RPBE run on lithium gold cobalt oxide (LiAuCo₂O₄) in C2/m, no. 12 finished: volume = 11.0 Å³/atom
DFT-LDA run on ruthenium nickel chloride (RuNiCl₆), atomically thin sheet, biaxial strain ε_∥ = +0.5% finished: energy relative to the unstrained cell = 0.405 meV/atom, mean in-plane stress, positive in tension = 0.355 N/m
DFT-LDA run on Al₆SbAs₅ in P3m1, no. 156 finished: elastic constant C13 = 37.64 GPa, elastic constant C33 = 139.5 GPa, elastic constant C44 = 33.49 GPa
SevenNet-0 (machine-learned potential) run on titanium cobalt silicide (TiCoSi) in P-62m, no. 189, +0.5% biaxial strain parallel to (0001) finished: energy relative to the unstrained cell = 0.362 meV/atom, mean in-plane stress, positive in tension = 0.874 GPa